Computed values

## tetragonal MoW6Ta (P4/mmm)
r2SCAN meta-GGA results
optical dielectric constant (real part, 633 nm): 0.18
imaginary part of the dielectric constant at a wavelength of 633 nm: 26

## CaNiGe2 (Cmcm)
r2SCAN meta-GGA results
optical dielectric constant (real part, 633 nm): -0.83
imaginary part of the dielectric constant at a wavelength of 633 nm: 11

## hexagonal SnZr4C2P (P-6m2)
r2SCAN meta-GGA results
optical dielectric constant (real part, 633 nm): 0.02
imaginary part of the dielectric constant at a wavelength of 633 nm: 21

## monoclinic NbTi2C (C2/m)
r2SCAN meta-GGA results
optical dielectric constant (real part, 633 nm): 2.2
imaginary part of the dielectric constant at a wavelength of 633 nm: 20

## Y2Ni3Al9 (Cmcm)
r2SCAN meta-GGA results
optical dielectric constant (real part, 633 nm): 11
imaginary part of the dielectric constant at a wavelength of 633 nm: 31

## PuGa4 (Imma)
r2SCAN meta-GGA results
optical dielectric constant (real part, 633 nm): -8.2
imaginary part of the dielectric constant at a wavelength of 633 nm: 38

## monoclinic Pt4La2B (P2_1/m)
r2SCAN meta-GGA results
optical dielectric constant (real part, 633 nm): 0.49
imaginary part of the dielectric constant at a wavelength of 633 nm: 15

## tetragonal Al2Cu2Y (I4/mmm)
r2SCAN meta-GGA results
optical dielectric constant (real part, 633 nm): -4.3
imaginary part of the dielectric constant at a wavelength of 633 nm: 11